formula; theory; remark; maximum possible log10 k∞ at 200 °C, k∞ in s⁻¹; maximum possible log10 k∞ at 300 °C, k∞ in s⁻¹; maximum possible log10 k∞ at 400 °C, k∞ in s⁻¹
gas-phase reaction GeMe3(SiH3) → GeMe2(SiH3) + Me; a collision-limit estimate on ωB97M(2)//PBE0-D3(BJ); not checked against measurements; -17.4; -11.1; -6.7
gas-phase reaction Al(NMe2)2(OiPr) → Al(NMe2)(OiPr) + NMe2; a collision-limit estimate on ωB97M(2)//PBE0-D3(BJ); not checked against measurements; -22.1; -14.8; -9.6
gas-phase reaction [Mg(OSiMe3)2]2 → 2 Mg(OSiMe3)2; a collision-limit estimate on PBE0-D3(BJ); not checked against measurements; -10.8; -5.2; -1.4
gas-phase reaction Ba(OEt)2 → Ba(OEt) + OEt; a collision-limit estimate on CCSD(T)//PBE0-D3(BJ); not checked against measurements; -24.0; -16.5; -11.2